Computed values

Compound & Space group & expt. & Method & Remark & E_f [eV atom⁻¹] \\
\hline
Li3PTeSe3 & Cm & - & LDA & - & -0.7 \\
orthorhombic Hf₃Co₆AlIn₂ & Immm & - & MACE-MPA-0 (machine-learned potential) & - & -0.4 \\
Cd5ZnS4Te2 & P3m1 & - & PET-OMat-S (machine-learned potential) & - & -0.5 \\
Ni4AuAl3 & P4/mmm & - & PET-OMat-S (machine-learned potential) & - & -0.5 \\
monoclinic Zr₃S₃Se₂Te & Cm & - & rVV10 & - & -1.4 \\
CuZn2Al & I-4m2 & - & rVV10 & - & 0.0 \\
TiTa2W3 & P4/mmm & - & PET-OMAD-S (machine-learned potential) & - & 0.0 \\
tetragonal ordered Sc₀.₈In₀.₂N & I4/m & - & r2SCAN & - & -1.7 \\
hexagonal ZnHf₄InC₂ & P6̄m2 & - & SevenNet-0 (machine-learned potential) & - & -0.7 \\
hexagonal CsScTe₂ & P6₃/mmc & - & LDA & - & -1.3 \\
orthorhombic Hf₂N₂Se & Immm & - & PET-OMat-S (machine-learned potential) & - & -1.7 \\
Pb3Sn2SeTe4 & R3m & - & r2SCAN & doubtful: it includes the strain energy of another functional's geometry & -0.4 \\
tetragonal LaZrAs & P4/nmm & - & SCAN & - & -1.1 \\
cubic ZnCd₂ & Fm3̄m & - & RPA@r2SCAN & - & 0.1 \\
rhombohedral PbMnF₆ & R3̄ & - & BEEF-vdW & doubtful: it includes the strain energy of another functional's geometry & -2.5 \\
cubic MgSc₃O & Pm3̄m & - & revTPSS & - & -1.3 \\
tetragonal SrRh₂SiAs & I4mm & - & SG4 & - & -0.9 \\
Mg2Ga2S3Te2 & P-3m1 & - & r2SCAN+D3(BJ) & - & -1.1 \\
Nb3Zn & Pm-3m & - & HSE06 & - & 0.0 \\
K2NiF4-type Ca2SiO4 & I4/mmm & Ca2SiO4 (β (larnite), P21/c): formation enthalpy = -2255 kJ/mol (298.15 K) & r2SCAN+D3(BJ) & - & -3.3 \\
monoclinic RuPSe & P2₁/c & - & HSE06 & doubtful: it includes the strain energy of another functional's geometry & -0.6 \\
tetragonal AgIn₅ & P4/mmm & - & PBEsol & - & 0.0 \\
trigonal W₂VSe₄Te₂ & P3m1 & - & r2SCAN+rVV10 & - & -0.5 \\
monoclinic CsLiAgCl₂I & P2₁ & - & PBEsol & - & -1.4 \\
tetragonal TaTi₂Ru & P4/mmm & - & r2SCAN+rVV10 & - & -0.4 \\
rhombohedral ordered HgS₀.₂₅Se₀.₇₅ & R3̄m & - & PBEsol & - & -0.1 \\
rhombohedral SnZrI₆ & R3̄ & - & r2SCAN & - & -1.0 \\
tetragonal Pb₃HgS₄ & P4/mmm & - & HSE06 & - & -0.4 \\
trigonal CoNiCuAl₂ & P3m1 & - & AM05 & - & -0.3 \\
monoclinic In₄SnO₈ & C2/m & - & PBEsol+D3 & doubtful: it relaxed to a cell whose proportions differ from the given one's by over 8% & -1.6 \\
tetragonal Ni₅Cu & P4/mmm & - & MACE-MPA-0 (machine-learned potential) & - & 0.0 \\
cubic Ru₇Al & Fm3̄m & - & SCAN & doubtful: it includes the strain energy of another functional's geometry & 0.0 \\